DFT results

crystal  symmetry  functional  formation energy per atom [eV per atom]
AlZn$_{2}$Au$_{3}$  No. 65  HSE06 hybrid DFT  -0.3